{"formula": "trigonal I6 Pb1 Tl1 Y1", "sg": "P312", "xc": "DFT-r2SCAN", "hole eff. mass (directional harmonic avg.) [m_e]": 2.046}
{"formula": "La2NbAsO8", "sg": "I-4m2", "xc": "WC", "remark": "doubtful", "hole eff. mass (directional harmonic avg.) [m_e]": 1.838}
{"formula": "CsLiTe", "sg": "Pnma", "xc": "EV93", "remark": "doubtful", "hole eff. mass (directional harmonic avg.) [m_e]": 3.251}
{"formula": "monoclinic Bi1 Hg1 I3 Zn2", "sg": "Pm", "xc": "TASK", "remark": "doubtful: the gap is so narrow that the bands may be inverted", "hole eff. mass (directional harmonic avg.) [m_e]": 0.081}
{"formula": "monoclinic Bi2 O8 Sc1 Y1", "sg": "P2", "xc": "DFT (LDA)", "remark": "doubtful", "hole eff. mass (directional harmonic avg.) [m_e]": 2.382}
{"formula": "monoclinic Br4 Cl1 I1 Y2", "sg": "Cm", "xc": "r2SCAN+rVV10", "hole eff. mass (directional harmonic avg.) [m_e]": 1.564}
{"formula": "Rb2InBiI6", "sg": "R3", "xc": "optB88-vdW", "hole eff. mass (directional harmonic avg.) [m_e]": 0.208}
{"formula": "tetragonal B1 In3 P4", "sg": "P4̄m2", "xc": "DFT-PBEsol", "remark": "doubtful: the gap is so narrow that the bands may be inverted", "hole eff. mass (directional harmonic avg.) [m_e]": 0.143}